DFT results

At the transition-state theory on optB88-vdW//r²SCAN+rVV10 level, MoO2Cl2 adsorbed on a full inhibitor layer of (dimethylamino)trimethylsilane (bound by SiMe3(NMe2) + H* → SiC3H9* + C2H7N; 2.0 per nm²) on β-Si3N4(0001) with mixed OH/NH termination (6.0 and 6.0 groups per nm², respectively) (lateral cell area 1.50 nm², under 10 Pa of gas) (remark: not checked against measurements; the slab has a lower form; with estimated vibrations) shows a log10 of the equilibrium site occupancy (fraction of sites) by the intact molecule at 400 °C, neglecting reactions of -9.9.
At the transition-state theory on rev-vdW-DF2//r²SCAN+rVV10 level, MoO2Cl2 adsorbed on a full inhibitor layer of CF3COOH (bound by CF3COOH + OH* → C2O2F3* + H2O; 3.4 per nm²), less one molecule per cell, on amorphous SiO2 surface with an OH density of 4.1 nm⁻² (lateral cell area 1.45 nm², under 10 Pa of gas) (remark: not checked against measurements; one patch of a glass that a learned potential made; the slab has a lower form; with estimated vibrations) shows a log10 of the equilibrium site occupancy (fraction of sites) by the intact molecule at 400 °C, neglecting reactions of -9.2.
According to transition-state theory on r²SCAN+rVV10, tetraisopropoxohafnium adsorbed on a full inhibitor layer of bis(dimethylamino)dimethylsilane (bound by SiMe2(NMe2)2 → SiC4H12N* + C2H6N*; 1.3 per nm²), less one molecule per cell, on bare W(110) (1.48 nm² cell, gas at 10 Pa) (remark: not checked against measurements; with estimated vibrations) has a log10 of the equilibrium site occupancy (fraction of sites) by the intact molecule at 250 °C, neglecting reactions of 0.0.
According to transition-state theory on optB88-vdW//r²SCAN+rVV10, HfCl4 adsorbed on a full inhibitor layer of HCOOH (bound by HCOOH → CHO2* + ½ H2; 7.6 per nm²), less one molecule per cell, on clean (0001) surface of ruthenium (lateral cell area 1.57 nm², under 10 Pa of gas) (remark: not checked against measurements; the inhibitors move aside, over an unknown barrier; with estimated vibrations) has a log10 of the equilibrium site occupancy (fraction of sites) by the intact molecule at 250 °C, neglecting reactions of 0.0.